Computed values

Within PBEsol (partly with r²SCAN force constants) + T-matrix and Boltzmann transport, Bi on Si's site in β-Si3N4 (P63/m) (charge -1, Bi relaxed off the site, like an interstitial beside a vacancy, no free-carrier scattering, averaged over directions) (remark: the same calculation in r2SCAN missed its lab check on dopants that give free carriers; the defect's scattering is probably a little low; this method makes the pure crystal's conductivity far too high; a defect's relative effect may be much too large) is found to have a threshold defect concentration (lowering the lattice thermal conductivity at 300 K by 10%) of 1.8e+18 cm⁻³ and a threshold defect concentration (lowering the lattice thermal conductivity at 300 K by 50%) of 2.8e+19 cm⁻³.

Ga-site B (B_Ga) in alpha-gallia (defect charge +4, with off-site relaxation of B, no phonon scattering by electrons or holes, mean over crystal directions) was studied in r²SCAN + T-matrix and Boltzmann transport (remark: this method missed its lab check on dopants that give free carriers; the defect's scattering is probably a little low; rough, as an atom is too loosely held to be harmonic), where its threshold defect concentration (lowering the lattice thermal conductivity at 300 K by 10%) equals 9.1e+18 cm⁻³ and its threshold defect concentration (lowering the lattice thermal conductivity at 300 K by 50%) equals 1.6e+20 cm⁻³.

Within r²SCAN + T-matrix and Boltzmann transport, C-site Sc (Sc_C) in 4H-carborundum (4H host, Sc at a hexagonal C site (off-site relaxed, interstitial + vacancy-like), charge +3, 2 unpaired electrons, without free-carrier scattering, averaged over all directions) (remark: this method missed its lab check on dopants that give free carriers; the defect's scattering is probably a little low; leaves out scattering by the defect's spin or reorientation) is found to have a threshold defect concentration (lowering the lattice thermal conductivity at 300 K by 10%) of 1.5e+18 cm⁻³ and a threshold defect concentration (lowering the lattice thermal conductivity at 300 K by 50%) of 3.1e+19 cm⁻³.

Within PBEsol (partly with r²SCAN force constants) + T-matrix and Boltzmann transport, In-site Au (Au_In) in zinc-blende indium monoarsenide (F-43m, No. 216) (charge q = 0, 2S = 2) (remark: the same calculation in r2SCAN missed its lab check; leaves out scattering by the defect's spin or reorientation; from a small supercell, whose images affect the defect strongly; the host's gap nearly or wholly closes in this functional) is found to have a threshold defect concentration (lowering the lattice thermal conductivity at 300 K by 10%) of 3.8e+18 cm⁻³ and a threshold defect concentration (lowering the lattice thermal conductivity at 300 K by 50%) of 7.4e+19 cm⁻³.